First-principles data

1. Ti2Rh2SbAs [P-4m2]: DFT-r2SCAN volume 17.9 Å³ per atom
2. Sn5C3 [R3m]: DFT-r2SCAN volume 20.6 Å³ per atom